When a surface Hf atom (bonded to 4 O and 2 F, and to F of the adsorbate; 1.0 Å below the adsorbate-free surface's top heavy atom) beside reacted ClF3 (split into ClF2 (on O) and F (on Hf)) on fluorinated m-HfO2(001) with 7.6 bridging F/nm² (surface concentration Γ = 0.95 nm⁻²) is calculated with HSE06 ΔSCF on r²SCAN+rVV10 geometries (remark: its lab check passed, but had no case like this; one of several forms of this termination; the surface is metastable, as it has a lower form; other products may be lower; less sure for a transition metal in a compound), the binding energy offset of the hafnium 4f7/2 photoemission peak from the substrate's own peak is 0.41 eV.